Crystal, Space group, System, Method, Atomic volume [Å^3/atom]
LaLuY2O6, Pm, +0.5% [100] uniaxial strain, DFT-r2SCAN, 14.1
BaSn2Te3, P-3m1, -, MACE-MPA-0 (machine-learned potential), 36.6
α-nitrogen (N), -, pressure: 3 GPa, SevenNet-0+D3(BJ) (machine-learned potential), 15.1
MoSn2, I4/mcm, -, DFT-r2SCAN, 20.8